Calculated properties

Ga2ZrSc2 (P4/mbm, no. 127), Zn_Ga defect, 1/12 substitution / r2SCAN / substitution energy E_sub 0.78 eV